Compound	Case	Method	Remark	Result
Ru(0001) (clean surface)	reaction Hf(NMe2)4 → C8H23HfN4* + H* (by C-H scission; Hf(NMe2)4 = tetrakis(dimethylamido)hafnium) at a full inhibitor layer of phenol (bound by phenol → C6H5O* + ½ H2; 2.5 per nm²), less one molecule per cell,, 1.57 nm² cell, gas at 10 Pa	transition-state theory on optB88-vdW//r2SCAN+rVV10	not checked against measurements; an unconfirmed saddle; with estimated vibrations	Arrhenius activation energy of the surface reaction starting from the adsorbed state at 250 °C 0.52 eV; log10 k_fwd (k_fwd in s⁻¹, adsorbed reactant) at 250 °C 3.6; log10(k_rev/s⁻¹) at 250 °C 7.3; log10 of the probability of reaction per gas-surface collision at 250 °C -5.0
Pt(111) (clean surface)	reaction Ru(tmm)(CO)3 → C7H5O3Ru* + H* (by C-H scission; Ru(tmm)(CO)3 = tricarbonyl(trimethylenemethane)ruthenium) at a full inhibitor layer of pyridine (bound by pyridine → C5H4N* + ½ H2; 4.2 per nm²), less one molecule per cell,, 1.67 nm² cell, gas at 10 Pa	transition-state theory on optB88-vdW//r2SCAN+rVV10	not checked against measurements; from a constrained structure, not a true saddle; the inhibitors move aside, over an unknown barrier; the rate leaves out the wait in a deeper state, so may be far too fast; the top may be a constrained point on the way into the layer; with estimated vibrations	common logarithm of the net per-site reaction rate in s⁻¹ at 150 °C, competition from other reactions ignored -8.0; common logarithm of the net per-site reaction rate in s⁻¹ at 250 °C, competition from other reactions ignored -6.8; common logarithm of the net per-site reaction rate in s⁻¹ at 350 °C, competition from other reactions ignored -5.9
bare TiN(100)	reaction [C5HF6O2]* + MoO2Cl2 → Cl* + [C5HF6O2]MoO2Cl* at a full inhibitor layer of hexafluoroacetylacetone (enol) (bound by Hhfac → C5HO2F6* + ½ H2; 2.8 per nm²), less one molecule per cell,, 1.78 nm² cell, gas at 10 Pa	transition-state theory on optB88-vdW//r2SCAN+rVV10	not checked against measurements; from a constrained structure, not a true saddle; its electronic state is in doubt; no saddle was found; with estimated vibrations	log10 of the probability of reaction per gas-surface collision at 400 °C 0.0
W(110) (clean surface)	tetrakis(dimethylamido)molybdenum adsorbed on a full inhibitor layer of butanethiol (bound by BuSH → C4H9S* + ½ H2; 6.1 per nm²), 1.48 nm² cell, gas at 10 Pa	transition-state theory on r2SCAN+rVV10	not checked against measurements; with estimated vibrations	log10 of the equilibrium fractional coverage by the intact molecule at 250 °C, ignoring reactions -11.2
amorphous SiO2 with 4.1 OH per nm², carrying the product of O-H* + Mo(MeCp)(CO)2(NO) → O-Mo(CO)2(NO)* + MeCpH	reaction Mo(CO)2(NO)* + H2 → MoH(CO)2(NO)* + H* (with that H on an atom that held the fragment), 1.45 nm² cell, gas at 10 Pa	transition-state theory on HSE06-D3(BJ)//r2SCAN+rVV10	not checked against measurements; one patch of a glass that a learned potential made; the slab has a lower form; with estimated vibrations	log10 k_fwd (k_fwd in s⁻¹, adsorbed reactant) at 250 °C 4.6
Co(0001) (clean surface)	reaction C4H7O* → C3H7* + CO* at a full inhibitor layer of butanal (bound by butanal → C4H7O* + ½ H2; 6.1 per nm²), 1.47 nm² cell	RPBE//r2SCAN+rVV10	r2SCAN+rVV10 missed its lab check on layers' densities and losses; the products may lie far above their lowest places	energy of reaction to the adsorbed products 0.52 eV
bare Cu(111)	bis(acetylacetonato)dicarbonylruthenium adsorbed on a full inhibitor layer of butanethiol (bound by BuSH → C4H9S* + ½ H2; 6.1 per nm²), less one molecule per cell,, 1.48 nm² cell, gas at 10 Pa	transition-state theory on optB88-vdW//r2SCAN+rVV10	not checked against measurements; with estimated vibrations	log10 of the equilibrium fractional coverage by the intact molecule at 250 °C, ignoring reactions -4.0
Si(100)-(2×1), with one Cl on each dimer atom	reaction MoOCl4 → MoOCl4 (which only trades Cl with the surface, and is left with no bond to it), 1.18 nm² cell	r2SCAN+rVV10	not checked against measurements; a product has no bond to the surface, and might desorb	reaction energy with the products still adsorbed, referenced to the separated reactants -0.31 eV
Si0.5Ge0.5(100)-(2×1):H (1 H per dimer atom)	reaction Ge-H* + RuO4 → Ge-(RuO4·H)*, 1.22 nm² cell	rev-vdW-DF2//r2SCAN+rVV10	not checked against measurements; one random arrangement of the alloy	ΔE, separated reactants → adsorbed products, annealed surface -2.14 eV
Cl/NH-terminated β-Si3N4(0001) (6.0 Cl nm⁻², 6.0 NH nm⁻²)	reaction N-H* + RuCp2 → N-Ru(C5H5)* + CpH (RuCp2 = bis(cyclopentadienyl)ruthenium), 1.50 nm² cell	rev-vdW-DF2//r2SCAN+rVV10	r2SCAN+rVV10 missed its lab check on barriers; a higher saddle may lie on the way	E_TS − E_IS, with the adsorbed state as initial state (IS) 4.73 eV; transition-state energy relative to the separated reactants 4.33 eV
amorphous HfO2 film surface with an areal OH density of 6.7/nm²	reaction Hf(NMe2)4 → HfC8H24N4(H)* (in which the surface's O-H bond parts, with what it took from the surface in brackets; Hf(NMe2)4 = tetrakis(dimethylamido)hafnium) at a full inhibitor layer of (dimethylamino)dimethyl(3,3,3-trifluoropropyl)silane (bound by SiMe2(C2H4CF3)(NMe2) + H* → SiC5H10F3* + C2H7N; 1.7 per nm²), less one molecule per cell,, 1.19 nm² cell, gas at 10 Pa	transition-state theory on HSE06-D3(BJ)//r2SCAN+rVV10	not checked against measurements; a product has no bond to the surface, and might desorb; one patch of a glass that a learned potential made; the product can fall back, so it assumes a further step that takes 1 s; with estimated vibrations	common logarithm of the net per-site reaction rate in s⁻¹ at 150 °C, competition from other reactions ignored -8.0; common logarithm of the net per-site reaction rate in s⁻¹ at 250 °C, competition from other reactions ignored -9.0; common logarithm of the net per-site reaction rate in s⁻¹ at 350 °C, competition from other reactions ignored -10.9
amorphous MoO3 slab with a surface OH density of 4.1 per nm², modeling the native oxide on molybdenum	MoCl5 adsorbed on a full inhibitor layer of butylphosphonic acid (bound by BuPO3H2 + OH* → PC4H10O3* + H2O; 3.4 per nm²), less one molecule per cell,, 1.46 nm² cell	transition-state theory on HSE06-D3(BJ)//r2SCAN+rVV10	not checked against measurements; one patch of a glass that a learned potential made; the reference layer relaxed to a lower form; with estimated vibrations	Arrhenius activation energy E_a,des for desorption of the intact molecule, T = 400 °C 1.03 eV; common logarithm of k_des in s⁻¹ for the molecularly adsorbed species leaving intact at 250 °C 7.4; common logarithm of k_des in s⁻¹ for the molecularly adsorbed species leaving intact at 400 °C 9.7; common logarithm of k_des in s⁻¹ for the molecularly adsorbed species leaving intact at 550 °C 11.0